* Cs2Ag2TiTe4 in C222: OFR2 volume per atom 34.7 A^3/atom